First-principles data

MgZnO2 (P3m1), Ga substituting for Zn (site 1 of 2), 1 in 8
functional: GGA-PBE
calculated max. energy gap near EF: 1.298 eV
calculated ε(lowest unoccupied) − ε(highest occupied): 0.000 eV
experimental value: Mg0.5Zn0.5O (alloy): band gap 4.5 eV (film, metastable solid solution)